Simulation summary

| Formula | Space group | Case | Method | Remark | Energy of substitution [eV] |
|---|---|---|---|---|---|
| normal spinel MgAl$_2$O$_4$ | - | yttrium dopant on a magnesium site, 1-in-8 replacement | r2SCAN | - | 3.18 |
| yavapaiite-type SrGeP$_2$O$_8$ | C2/m | gallium dopant on a germanium site, 1-in-4 replacement | r2SCAN+rVV10+SOC | doubtful: it includes the strain energy of another functional's geometry | 1.33 |